Calculated properties

aqueous-phase reaction between H₂O₂ and Ge(OH)(SiH₃)₃ forming H₂O and Ge(OOH)(SiH₃)₃, undissociated solutes at 1 mol L⁻¹ in pure water, no explicit solvent molecules
functional: ωB97M-V/SMD//B3LYP-D4
remark: checked against only a few measurements
ΔrG(25 °C): 3.7 kJ/mol
change in electronic energy on reaction: -8.1 kJ/mol